First-principles data

diamond cubic Si [Fd-3m], In on Si's site next to In on Si's site, net spin 0 μB at charge 0 and 1 μB at charge -1 by DFT-r2SCAN → ΔQ (0/-1) 1.82 amu^½ Å, max. atomic displacement, 0/-1 0.10 Å
periclase (MgO), substitutional palladium impurity at the magnesium site, spin-polarized, total moment 0 μB at charge state +2 and 1 μB at charge state +1 by HISS → ΔQ (+2/+1) 1.49 amu^½ Å, max. atomic displacement, +2/+1 0.21 Å
zincblende Si0.5Ge0.5, pair made of a silicon vacancy defect and a substitutional boron impurity at the silicon site, chemically ordered alloy, total spin moment of 1 μ_B in the 0 charge state and 2 μ_B in the -1 charge state by DFT-HSE06 (remark: the spin is unsure) → ΔQ (0/-1) 3.17 amu^½ Å, max. atomic displacement, 0/-1 0.17 Å
zinc-blende GaAs [F-43m], Be on Ga's site next to a vacancy of Ga, net spin 0 μB at charge 0 and 1 μB at charge -1, in a metastable form at charge -1 by HISS (remark: the same atoms are lower as another defect; the spin is unsure; may be a broken-symmetry spin state) → ΔQ (0/-1) 3.86 amu^½ Å, max. atomic displacement, 0/-1 0.28 Å
cuprite Cu2O, interstitial hydrogen atom, net magnetization 0 μB (q = +1), 1 μB (q = 0), metastable geometry for q = 0 by DD-r2SCAN → ΔQ (+1/0) 13.22 amu^½ Å, max. atomic displacement, +1/0 0.99 Å
2H-AlN, pair made of an interstitial hydrogen atom and a substitutional titanium impurity at the aluminum site, spin-polarized, total moment 0 μB at charge state 0 and 1 μB at charge state -1 by HISS → ΔQ (0/-1) 0.89 amu^½ Å, max. atomic displacement, 0/-1 0.09 Å
β-Ga2O3, substitutional potassium impurity at the gallium site, Ga site with O coordination number 4 and average bond distance 1.84 Å, supercell moment 4 μB for charge +2, 3 μB for charge +1, metastable atomic arrangement for charge +1 by DD-r2SCAN (remark: the same atoms are lower as another defect; the spin is unsure) → ΔQ (+2/+1) 2.62 amu^½ Å, max. atomic displacement, +2/+1 0.14 Å
diamond-cubic Ge [Fd-3m], Al on Ge's site next to N on Ge's site, net spin 1 μB at charge -1 and 0 μB at charge -2 by DFT-HSE06 (remark: one charge is never the lowest (negative U)) → ΔQ (-1/-2) 3.67 amu^½ Å, max. atomic displacement, -1/-2 0.40 Å